First-principles data

## a 6-layer stack of WSe2 in AbA BcB CaC AbA BcB AbA stacking, sites lettered from the bottom, anions in capitals
optB86b-vdW results
remark: not checked against measurements
absolute VBM position (referenced to the vacuum above): -5.041 eV
conduction band minimum relative to the top vacuum level: -4.030 eV